| crystal | symmetry | system | experiment | theory | calculated widest gap near the Fermi level [eV] | calculated gap between filled and empty levels [eV] |
|---|---|---|---|---|---|---|
| RbKBrI | R3m | neutral Br-on-I antisite, 28-atom cell | - | LDA | 3.677 | 3.677 |
| trigonal Cd3SSe2 | No. 156 | Br substitutional on Se (site 1 of 4), 8.33% Br substitution | - | PBEsol | 0.378 | 0.000 |
| rhombohedral Al2Sc3N5 | No. 166 | O substitutional on N (next to 3 Al and 3 Sc), 6.67% O substitution | - | LDA | 0.271 | 0.000 |
| tetragonal zinc silicate | No. 122 | - | Zn2SiO4 (willemite, R-3): band gap 5.4 eV | HSE03 | 4.495 | 4.495 |